DFT results

ThHg2Sn [P4/mmm, #123], (113) slab / r²SCAN / specific surface energy: 0.87 J/m²
ZnNi9O10 [P-1, #2], (120) slab / r²SCAN / specific surface energy: 1.10 J/m²
Co4GaGe3 [R3], (11-20) surface / r²SCAN / specific surface energy: 1.40 J/m²
NbNiAl [Amm2], (111) surface / r²SCAN / specific surface energy: 2.47 J/m²
YScO2(O2) [Cm, #8], (201) slab / r²SCAN / specific surface energy: 1.04 J/m²
SrCo4B4 [P4_2/n, #86], (100) slab / r²SCAN / specific surface energy: 1.60 J/m²
V2GaN MAX phase, (10-12) slab / r²SCAN / specific surface energy: 1.81 J/m²
Zn2VO4 [P4122], (103) surface / r²SCAN (remark: may be polar) / specific surface energy: 1.06 J/m²
Cd3ZnSe4 [P-43m], (310) surface / r2SCAN+rVV10 (remark: perhaps lowered by a distortion) / specific surface energy: 0.62 J/m²
c-boron arsenide, (110) slab / r²SCAN / specific surface energy: 1.60 J/m²
YVO4 [I41/amd], (310) surface / r²SCAN / specific surface energy: 0.81 J/m²
Cs2Li2GeO4 [P-1], (101) surface / r²SCAN / specific surface energy: 0.31 J/m²